Simulation summary

Eu₅BGe₃ (P6₃/mcm) by PBE+U → heat of formation -0.18 eV atom⁻¹
KLi2AuO2 (I4mm), +1% uniaxial strain along [110] by PBEsol+D3(BJ) → theoretical VBM–CBM gap 2.61 eV
cesium platinum selenide (CsPt₂Se₃) (R-3m) by r2SCAN → theoretical lowest direct bandgap 1.238 eV
niobium molybdenum telluride (NbMoTe₄), isolated sheet by PBE → workfunction 4.79 eV
strontium aluminum silicide (SrAl₂Si₂) (P-3m1) by AM05 → average DOS within approximately ±0.2 eV of the Fermi level 0.146 states/eV per atom
lead oxide (PbO), isolated sheet, cell parameters taken from SnO by PBE → CBM depth below vacuum 1.83 eV
zirconium titanium nitride (ZrTi₅N₆) (C2/m) by SevenNet-l3i5 (machine-learned potential) → atomic volume 10.0 A^3/atom
Co₃Ti₃GeSi₂ (P-62m) by SevenNet-0 (machine-learned potential) (remark: without LO-TO splitting) → highest Γ-point phonon frequency 361 cm⁻¹
Zn₄S₃Se (P3m1) by AM05 → theoretical VBM–CBM gap 1.44 eV
anatase (TiO₂), uniaxial strain ε = -2% along [001] by LDA → average transverse strain 0.561 %
Li-Ag-Sn compound Li₃Ag₃Sn₂ (Pmm2), -2% biaxial strain parallel to (001) by PBEsol → average DOS within approximately ±0.2 eV of the Fermi level 0.263 states/eV per atom, strain energy 4.715 meV atom⁻¹, mean in-plane stress (negative in compression) -2.155 GPa
tin platinum selenide (SnPtSe₄) (P-3m1) by PBE+D3(BJ) → lattice parameter a 3.811 angstrom, cell length c 10.76 angstrom, density ρ 7.728 g/cm3, average nearest-neighbor distance ⟨dNN⟩ 2.630 angstrom